Simulation summary

At the hybrid DFT (HSE06) level, NbMg4S3O2 [Cm] (remark: doubtful: the cell and its end members may not have kept one structure) shows an energy of mixing ΔE_mix (reference states: Mg4NbO5 and Mg4NbS5, both in space group I4/m) of 155.1 meV atom⁻¹.